Calculated properties

Within PBE+D3(BJ), Al1 B3 N2 P2 in P3m1 (at 0.5 GPa) is found to have a relative change in volume ΔV/V$_{0}$ of -0.485 %.
Within PBE, BaCaTiNbO6 in P4mm (at 10 GPa) is found to have a relative change in volume ΔV/V$_{0}$ of -5.256 %.
the Ag-Cu-Sn compound AgCu$_{2}$Sn in R$\bar{3}$m (at 3 GPa) was studied in r2SCAN, where its relative change in volume ΔV/V$_{0}$ equals -2.538 %.
Within r2SCAN+D3(BJ), Al1 B3 N4 in P$\bar{6}$m2 (at 2 GPa) is found to have a relative change in volume ΔV/V$_{0}$ of -5.331 %.
Within PBE, ordered AgIn$_{0.5}$Ga$_{0.5}$S$_{2}$ in I$\bar{4}$ (at 4 GPa) is found to have a relative change in volume ΔV/V$_{0}$ of -5.935 %.
Within PBEsol, Ca5 O1 Se4 in I4/mmm (at 2 GPa) is found to have a relative change in volume ΔV/V$_{0}$ of -3.409 %.
Within PBE, the barium bismuth niobium oxide Ba$_{2}$BiNbO$_{6}$ in P4/mmm (at 6 GPa) is found to have a relative change in volume ΔV/V$_{0}$ of -4.465 %.
Within PBEsol, CoSe in P63/mmc (at 4 GPa) is found to have a relative change in volume ΔV/V$_{0}$ of -2.377 %.